DFT results

TiMoSi (P4/nmm) / PET-OMat-S (machine-learned potential) / wavenumber of the lowest-lying optical phonon at the Brillouin zone centre (negative if imaginary): 139.3 cm^-1